DFT results

cluster of 5 Sb atoms on adsorbate-free Si(100) in the p(2×2) buckled-dimer reconstruction, lowest heaped or upright form by r²SCAN+rVV10 => shortest Sb-Sb distance in the cluster 2.87 Å, nearest-neighbour distance to surface Si 2.56 Å, cluster net spin magnetic moment from Hirshfeld analysis 0.0 Bohr magnetons, cluster/support interaction energy with the isolated cluster kept at its adsorbed geometry (positive for attraction) 8.04 eV
a 4-atom Sb cluster on TiN(111), with a full layer of O in the places of the next N, lowest heaped or upright form by r²SCAN+rVV10 (remark: an idealized termination) => shortest Sb-Sb distance in the cluster 2.82 Å, nearest-neighbour distance to surface O 3.59 Å, overall charge state of the cluster from Bader charge analysis 0.15 e, cluster net spin magnetic moment from Hirshfeld analysis 0.0 Bohr magnetons, cluster/support interaction energy with the isolated cluster kept at its adsorbed geometry (positive for attraction) 0.59 eV
4-atom antimony cluster supported on bare β-Si3N4(0001), lowest heaped or upright form by r²SCAN+rVV10 (remark: the surface is metastable, as it has a lower form) => shortest Sb-Sb distance in the cluster 2.86 Å, nearest-neighbour distance to surface N 2.12 Å, overall charge state of the cluster from Bader charge analysis 1.63 e, cluster net spin magnetic moment from Hirshfeld analysis 0.0 Bohr magnetons, cluster/support interaction energy with the isolated cluster kept at its adsorbed geometry (positive for attraction) 10.85 eV